Br6Fr2NaSb (Fm-3m, cubic) | r²SCAN+rVV10 | minimum antimony–bromine bond distance d_min: 2.79 Å | minimum sodium–bromine bond distance d_min: 2.86 Å | minimum francium–bromine bond distance d_min: 3.99 Å
FePPt (P4/nmm, tetragonal) | r2SCAN | minimum iron–phosphorus bond distance d_min: 2.22 Å | minimum platinum–phosphorus bond distance d_min: 2.26 Å
ScNiRuZn (F-43m) | r2SCAN | minimum nickel–zinc bond distance d_min: 2.64 Å | minimum scandium–nickel bond distance d_min: 2.64 Å | minimum scandium–ruthenium bond distance d_min: 2.64 Å
HPU (P-6m2, hexagonal) | r2SCAN | minimum uranium–hydrogen bond distance d_min: 2.22 Å | minimum uranium–phosphorus bond distance d_min: 2.90 Å